Calculated properties

Calculations on Vac_Se^{0} in triclinic Mo6LaLiSe6S2 [No. 1] with r2SCAN+rVV10 yield a change in net spin moment caused by a single vacancy of 0.00 Bohr magnetons.
Calculations on Vac_Rh^{0} in cubic Gd5Rh11 intermetallic [No. 216] with r²SCAN yield a change in net spin moment caused by a single vacancy of 0.77 Bohr magnetons.
Calculations on Vac_Te^{0} in trigonal Mg2Sr6Sb2Te5 [No. 164] with r2SCAN+rVV10 yield a change in net spin moment caused by a single vacancy of 0.00 Bohr magnetons.
With r2SCAN+U, we obtain for Vac_Mo^{0} in orthorhombic yttrium molybdenum oxide YMoO3 [No. 62] a change in net spin moment caused by a single vacancy of 0.00 Bohr magnetons.
Calculations on Vac_Ag^{0} in orthorhombic potassium silver bismuth selenide K4AgBiSe [No. 74] with r2SCAN+rVV10 yield a change in net spin moment caused by a single vacancy of 1 Bohr magnetons.
Calculations on Vac_N^{0} in triclinic Y2Si4N7 [No. 1] with r²SCAN yield a change in net spin moment caused by a single vacancy of 1 Bohr magnetons.
Calculations on a neutral Ag vacancy in Li4Ag5CuCd4In10S24 [P-4] with r2SCAN+rVV10 yield a change in net spin moment caused by a single vacancy of 0.00 Bohr magnetons.
With r2SCAN+rVV10, we obtain for Vac_Cd^{0} in trigonal cadmium zinc aluminum sulfide Cd3Zn6Al2S11 [No. 157] a change in net spin moment caused by a single vacancy of 0.00 Bohr magnetons.
With r²SCAN, we obtain for Vac_Mg^{0} in cubic MgTiPt2 intermetallic [No. 225] a change in net spin moment caused by a single vacancy of 0.00 Bohr magnetons.
Calculations on Vac_La^{0} in monoclinic Pt6La4CaNaAs6 [No. 5] with r²SCAN yield a change in net spin moment caused by a single vacancy of 0.00 Bohr magnetons.
Calculations on a neutral V vacancy in Mg3VS4 [R-3m] with r2SCAN+rVV10 yield a change in net spin moment caused by a single vacancy of 1.89 Bohr magnetons.
With r²SCAN, we obtain for Vac_C^{0} in orthorhombic zirconium niobium carbide ZrNb2C2 [No. 71] a change in net spin moment caused by a single vacancy of 0.00 Bohr magnetons.
With r²SCAN, we obtain for Vac_N^{0} in tetragonal TaMn8Si7N16 [No. 82] a change in net spin moment caused by a single vacancy of -3 Bohr magnetons.
Calculations on Vac_Ti^{0} in tetragonal Rh2TiAl intermetallic [No. 139] with r²SCAN yield a change in net spin moment caused by a single vacancy of 0.00 Bohr magnetons.
With r²SCAN, we obtain for Vac_Y^{0} in cubic YRh2In intermetallic [No. 225] a change in net spin moment caused by a single vacancy of 0.00 Bohr magnetons.
Calculations on Vac_Cd^{0} in orthorhombic potassium cadmium telluride K2CdTe2 [No. 72] with r2SCAN+rVV10 yield a change in net spin moment caused by a single vacancy of 0.00 Bohr magnetons.